Computed values

r2SCAN gives a complex of a nitrogen interstitial defect and an arsenic substitutional on silicon in 4H-SiC (4H polytype, charge 0, C1 symmetry, atom: the defect's N, with 1 C and 3 Si as neighbours) an on-site IFC along the stiffest principal axis (rest of the lattice fixed) of 63.3 eV/Å², an on-site force constant along the intermediate principal axis (all other atoms fixed) of 23.3 eV/Å² and a self-force constant along the softest principal axis with the rest of the lattice frozen of 6.65 eV/Å².

B3LYP-D4/C-PCM with no outer waters gives aqueous [MgBr(H2O)5]⁺ (octahedral, singlet) a r(Mg–Br) of 2.629 angstrom, a shortest Mg–Ow bond distance of 2.095 angstrom and a longest Mg–water bond distance of 2.105 angstrom.

HSE06 predicts that an O vacancy with 2 Al occupying the place of 2 neighboring Hf in the interfacial region of amorphous HfO2 on amorphous SiO2 (in the amorphous HfO2, 1.2 Å away from interface 1) (remark: one site in one model) has a total spin moment in charge state -2 of 0.00 μ_B.

r²SCAN+rVV10 predicts that a polar o-phase (Pca21) ZrO2 (110) film with 8 layers of metal ions and vacuum on both sides (c-axis polarization, substitution of 2 F for one O on both sides of the slab (3 per side, cell area 37 Å²)) (remark: not checked against measurements; it may have no barrier to the lower form; only metastable) has an in-plane surface stress τ in the direction of the 5.08 Å cell vector (positive in tension) of -0.70 N/m, a tension-positive surface stress at right angles to the cell's 5.08 Å side of -1.68 N/m and a magnitude of the surface shear stress along the 5.08 Å cell edge of 0.01 N/m.

ωB97M-V/SMD//B3LYP-D4 predicts that the third transition state in the aqueous oxidation of the Ge-Si bond of Ge(SiH3)(OH)2-SiH3 (a cluster model of SiGe) by H2O2 (no further explicit waters, etchant at 1 mol/L, multistep oxidation; at this point: Ge-Si breaks) has a WBI(Ge–Si_leaving) of 0.68, an intrinsic atomic orbital (IAO) charge on the Ge center of 0.69 e and an IAO atomic charge on the departing Si atom of 0.71 e.

BEEF-vdW on rev-vdW-DF2 geometries gives an ordered monolayer of the aminosilane C11H19NSi (O-H* + R-SiMe2(NMe2) → O-SiMe2R* + HNMe2, R = benzyl) on α-quartz SiO2(0001) with 9.7 geminal silanols per nm² (3.25 molecules per nm², 2 per cell) (remark: not checked against measurements) a per-molecule reaction energy ΔEr (from the uncoated surface and gaseous reactant, ΔEr < 0 favorable) of -0.16 eV.

RPBE on r²SCAN geometries gives beryllium in place of an nickel atom in amorphous Ni50Ta50 (averaged over sites) (remark: not checked against measurements; a learned potential made the glass; only 2 sites gave a value; sites were chosen for an easy hop of the host's atom) a binding energy with an adjacent nickel vacancy, positive when binding is favorable of -0.19 eV and an Em into a neighbouring V_Ni of 1.44 eV.

LAK on r²SCAN geometries gives a Ga atom (neighbours O at 1.83, 1.84, 1.87 and 1.89 Å; nearest metal Zn at 3.08 Å; 1.97 Å from the defect) at an O vacancy (charge +2; the missing O was bonded to 1 Ga and 2 Zn; nearest metals Zn at 2.0 Å, Ga at 2.0 Å, Zn at 2.2 Å, Ga at 3.2 Å and Zn at 3.2 Å) in amorphous ternary oxide containing gallium and zinc in a mole ratio of 1 to 2 (remark: such values missed their lab check; a learned potential made the glass; includes a lasting rearrangement of the glass) a C_Q(⁷¹Ga) of -13.4 MHz and a quadrupole asymmetry parameter η of 0.79.

r²SCAN with half a core hole predicts that an O atom (of a hydroxyl; neighbours Ga at 1.89 Å (which has 4 O), Ga at 2.00 Å (5 O); H at 0.967 Å; 0.97 Å from the defect) at interstitial H (charge +1; as a hydroxyl; nearest metals Ga at 2.5 Å, Ga at 2.5 Å, Ga at 2.7 Å, Ga at 2.8 Å and Ga at 3.1 Å) in amorphous ternary oxide containing indium and gallium in a mole ratio of 1 to 5 (1 eV broadening applied, energy calibrant: measured ZnO peak) (remark: such values missed their lab check; a learned potential made the glass) has an O K-edge XANES onset energy at σ = 0.25 Mb of 534.64 eV, an O K-edge XAS centroid (528–548 eV) of 540.67 eV, an O K-edge NEXAFS peak position (1st of 3) of 537.9 eV, an O K-edge absorption peak energy (2nd of 3 peaks) of 540.5 eV and a position of the 3rd of 3 oxygen K-edge X-ray absorption peaks of 543.0 eV.

DD-RSH-CAM gives Ca on B's site in Al7BN8 (Cm) (an ordered alloy) (remark: this method missed its lab check on levels) a zero-phonon transition energy for electron capture by the q = 0 defect of 4.78 eV, a lattice reorganization energy λ (e⁻ capture, initial q = 0) of 0.86 eV, a mean phonon energy ħω for electron capture at q = 0 of 81 meV, a lower limit of the Huang-Rhys parameter for electron capture at q = 0 of 10.6, a classical barrier for nonradiative electron capture in the 0 charge state of 4.45 eV and an emission maximum assuming radiative electron capture by a center of charge 0 of 3.92 eV.

RPBE//r²SCAN+rVV10 gives the removal of one surface atom as AuF(g) on initially clean Au(111) after adsorption of 13.7 F atoms per nm² (surface unit cell of 0.87 nm²) (remark: not checked against measurements; a rebuilt layer, which a real surface needn't reach; an upper bound) a minimum removal energy over the sites sampled, any ligands coming from the surface of 1.67 eV.

PBE0-D3(BJ)/SMD//B3LYP-D4 predicts that the aqueous cleavage of the W-O bond of WO2(OH)-OWO2OH (a cluster model of WO3) by F⁻ (6 further explicit waters, etchant at 1 mol/L, a path on which the metal first binds the new group) (remark: this method missed its lab check; the metal has fewer neighbors than in many solids, so may react far more easily than its film; the metal may hold too few waters; ωB97M-V's barriers on metals are below measured ones; forms with a further bridge, which can be much lower, were left out) has a Gibbs free energy of activation ΔG‡ at 25 °C for the greatest climb from the reactants or any previously reached minimum of 40.0 kJ mol⁻¹ and a log10 of the Eyring rate constant per bond (s⁻¹) at 25 °C and 1 M etchant of 5.8.

PBE0-D3(BJ)//ωB97X-D3(BJ) predicts that the gas-phase reaction of VOCl3 with SiH3N(CH3)2 to give VO(N(CH3)2)Cl2 and SiH3Cl (remark: not checked against measurements) has an enthalpy change of the reaction at 298 K of -61.6 kJ mol⁻¹.

r2SCAN gives a complex of a sulfur substitutional on oxygen and a nitrogen substitutional on oxygen in ZnO (lowest-energy configuration for each charge state) (remark: not checked against measurements) a relaxation volume for q = -1, EF at the VBM of 11.9 Å^3, a relaxation volume (charge state -1, electron reservoir at the CBM) of 10.3 Å^3, a strain derivative of the defect formation energy, dE_f/dε, for biaxial tension in the (001) plane, q = -1, EF at the VBM of -100 meV/%, a strain derivative of the defect formation energy for uniaxial stress along [100] (tensile strain positive), charge state -1, EF at the VBM, minimum over defect orientations of -34 meV/% and a maximum strain derivative of the defect formation energy over orientations, uniaxial tension along [100], charge state -1, Fermi level at the VBM of -22 meV/%.

r2SCAN predicts that the C54 TiSi2(001)/3C-SiC(111) (Si-terminated) coincidence interface with Mo at a substitutional Si site (area per solute 0.59 nm², commensurate at 3:7 surface cells, twist angle of 10.7°, in-plane strains of 1.6% and 1% in SiC, lattice axes labelled a < b < c) (remark: this method missed its lab check; an idealized interface, with no sites tried inside the SiC; includes a transfer of charge that parted faces wouldn't have) has a ΔW_sep per solute atom (Rice-Wang), solute on the SiC fracture surface, negative for embrittlement of 3.08 eV and a change in interfacial work of separation ΔW_sep per area, solute on the SiC side after fracture of 0.84 J/m2.

r²SCAN ΔSCF on r²SCAN+rVV10 geometries gives a surface Hf atom (bonded to 6 O, and to C of the adsorbate; 0.9 Å below the adsorbate-free surface's top heavy atom) beside intact adsorbed AlMe2(OiPr) on bare monoclinic HfO2(-111) (coverage 0.76 per nm²) (remark: its lab check passed, but had no case like this; less sure for a transition metal in a compound) a Hf 4f7/2 binding energy shift relative to the substrate peak of 0.19 eV, an initial-state term of ΔEB(Hf 4f7/2) relative to the substrate line of 0.14 eV and a Hf 4f7/2 final-state shift vs. the substrate line of 0.05 eV.